Calculated properties

At the RPBE at r2SCAN's lattice level, the Mg-O pair (Mg_Ga–O_As) in zinc-blende GaAs in F-43m, No. 216 (defect charge -2, Cs point symmetry) shows a mean bond length d_O–Ga from the defect O to its 2 nearest Ga atoms (64-atom host supercell, 1×1×1 k-mesh) of 1.941 Å and a Mg–O bond length at the defect (64-site supercell, single k-point) of 2.008 Å.